compound	symmetry	system	functional	remark	result
monoclinic Ta<sub>5</sub>W<sub>3</sub>	P2/m, monoclinic	-	r2SCAN meta-GGA	-	shortest Ta nearest-neighbour distance 2.749 Å; d<sub>max</sub> from Ta to its first coordination shell 3.326 Å
Ta3W4Ag	Pm	-	DFT (PBE)	-	shortest Ta nearest-neighbour distance 2.761 Å; d<sub>max</sub> from Ta to its first coordination shell 3.265 Å
monoclinic Mo<sub>3</sub>S<sub>5</sub>TaTe<sub>3</sub>	Pm, monoclinic	-	PBE+D3(BJ)	-	shortest Ta nearest-neighbour distance 2.396 Å; d<sub>max</sub> from Ta to its first coordination shell 2.396 Å
monoclinic O<sub>4</sub>TaY	P2<sub>1</sub>, monoclinic	-	DFT (PBEsol)	-	shortest Ta nearest-neighbour distance 1.969 Å; d<sub>max</sub> from Ta to its first coordination shell 2.145 Å
monoclinic ordered Ta<sub>0.75</sub>Nb<sub>0.25</sub>NO	Cm, monoclinic	-	r2SCAN meta-GGA	-	shortest Ta nearest-neighbour distance 1.910 Å; d<sub>max</sub> from Ta to its first coordination shell 2.356 Å
monoclinic LaO<sub>4</sub>Ta	P2/c, monoclinic	-	r2SCAN meta-GGA	-	shortest Ta nearest-neighbour distance 1.868 Å; d<sub>max</sub> from Ta to its first coordination shell 2.216 Å
hexagonal Al<sub>3</sub>N<sub>8</sub>Ta<sub>3</sub>	P-6, hexagonal	at 15 GPa	DFT-LDA	doubtful	shortest Ta nearest-neighbour distance 1.863 Å
monoclinic C<sub>4</sub>Ta<sub>2</sub>TiV	C2/m, monoclinic	-	DFT (PBEsol)	-	shortest Ta nearest-neighbour distance 2.187 Å; d<sub>max</sub> from Ta to its first coordination shell 2.203 Å
monoclinic O<sub>4</sub>RuTa	P2<sub>1</sub>/c, monoclinic	-	DFT (PBEsol)	-	shortest Ta nearest-neighbour distance 2.011 Å; d<sub>max</sub> from Ta to its first coordination shell 2.019 Å